Pd$_{7}$Au$_{5}$ (C2/m) / EAM (force field) / G$_{H}$: 36.96 GPa / aggregate Young's modulus Y (VRH): 103.6 GPa / Hill-averaged Poisson ratio: 0.402 / longitudinal wave speed c$_{L}$ in a polycrystal: 3.842 km/s / transverse acoustic velocity v$_{T}$ in polycrystalline form: 1.556 km/s / θ$_{D}$ from the mean sound velocity: 209.6 K
Ta3Fe7CoSn (R3m) / PET-OMat-S (machine-learned potential) / G$_{H}$: 69.72 GPa / aggregate Young's modulus Y (VRH): 178.5 GPa / C$_{11}$: 232.3 GPa / C$_{12}$: 80.39 GPa / C$_{13}$: 85.93 GPa / C$_{33}$: 250.0 GPa